r2SCAN meta-GGA predicts that Ag₄PdCa (F4̄3m, cubic) has a bulk modulus of 85 GPa.